tetragonal Bi₂NbVO₈ (I4̄m2), (100) surface plane, 3.7 Å thick film by DFT (PBEsol) -> ionization potential 7.30 eV
CsCNS, (100) film, about 8 Å thick, with Te for the outermost S by PBE+D3(BJ) -> ionization potential 5.06 eV